First-principles data

We ran WC on FePd2Cu (I4/mmm) (spins up-up-down-down) and found that its net magnetic moment μ is 0.0 Bohr magnetons per atom.
When Fe2CuCo2NiGa2 (P-4m2) is calculated with DFT-PBEsol, the net magnetic moment μ is 0.9 Bohr magnetons per atom.
We ran SevenNet-0 (machine-learned potential) on rhombohedral Cd2ScBiO6 (R3, #146) and found that its V/N is 14 Å³/atom.
We ran DFT-PBEsol on trigonal BaSn2Te3 (P-3m1, #164) (+1.2% uniaxial strain along [0001]) and found that its V/N is 35 Å³/atom.
We ran DFT-PBEsol on tetragonal TaCo4Al3 (P4/mmm, #123) and found that its density of states N(E) averaged over approximately E_F ± 0.2 eV is 0.434 states/eV per atom.
We ran DFT (r2SCAN) on tetragonal Ag2AlH5 (P4/mmm, #123) (on the lattice of Na2AlH5) and found that its calculated bandgap is 0.3 eV.
When rhombohedral Ca3Cu7MgZn (R3m, #160) is calculated with vdW-DF3-opt1, the density of states N(E) averaged over approximately E_F ± 0.4 eV is 0.481 states/eV per atom.
When cubic MgV3N (Pm-3m, #221) (on the lattice of MgTi3N) is calculated with DFT-PBEsol, the K_0 is 98 GPa.
We ran SevenNet-0 (machine-learned potential) on TiTaNiSi5 (P4/mmm) and found that its V/N is 14 Å³/atom.
When CoRu5Sn6 (C2/m) is calculated with DFT (r2SCAN), the mean distance d_avg of the 10 nearest atoms from the Co site is 2.742 angstrom.
When orthorhombic Sc3FeO6 (Cmc2_1, #36) (spins ferromagnetic) is calculated with hybrid DFT (HSE06), the largest atomic spin magnetic moment is 4.057 μ_B.
When TaS2H (R3m) is calculated with r2SCAN+D3(BJ), the directionally averaged hole effective mass (harmonic mean) is 0.838 m_0.
When FeNiPt6 (I4/mmm) is calculated with PBEsol+DMFT, the largest long-lived d-shell local moment in the paramagnetic state is 2.925 μ_B and the largest instantaneous d-shell moment m_inst is 3.078 μ_B.
We ran PET-OMAD-S+D3(BJ) (machine-learned potential) on rhombohedral ordered In0.8Al0.2P0.8As0.2 (R3m, #160) (+1% biaxial strain in the (11-20) plane) and found that its ΔE vs. the undeformed cell is 2.024 meV per atom and its mean in-plane stress (negative in compression) is 1.305 GPa.
We ran DFT (LDA) on trigonal Ta2HfS2Se4 (P3m1, #156) (at 4 GPa) and found that its density of states N(E) averaged over approximately E_F ± 0.2 eV is 0.590 states/eV per atom.
We ran DFT-PBEsol on Pu2C3-type Y2C3 (+1.6% uniaxial strain along [001]) and found that its V/N is 14 Å³/atom.